Simulation summary

Calculations on CaCrAs [P4/nmm] with r²SCAN yield a magnetization M of 0.0 μB per atom.
With r2SCAN+U, we obtain for NiGeWO6 [P2/c] a magnetization M of 0.0 μB per atom.